Simulation summary

AuPbAsO₄ in P1̄ was studied in DFT-PBEsol, where its conduction-band effective mass equals 0.66 m₀. Within LDA+SOC, NaKTe in F4̄3m is found to have a conduction-band effective mass of 0.24 m₀. KRbMg₂As₂ in P4mm was studied in DFT-r2SCAN, where its conduction-band effective mass equals 0.17 m₀. Ag₂GaBSe₄ in I4̄ was studied in r2SCAN+D3(BJ), where its conduction-band effective mass equals 0.13 m₀. InGe2NbO8 in I-4m2 was studied in mBJ, where its conduction-band effective mass equals 2.61 m₀. CsNbO₃ (caesium niobate) in R3m was studied in DFT-PBEsol, where its conduction-band effective mass equals 1.64 m₀. BaSrSn in F4̄3m was studied in DFT-PBEsol (remark: doubtful: the gap is so narrow that the bands may be inverted), where its conduction-band effective mass equals 1.06 m₀. Within DFT-r2SCAN, Ba₃SSe₂ in Immm (remark: doubtful) is found to have a conduction-band effective mass of 0.43 m₀.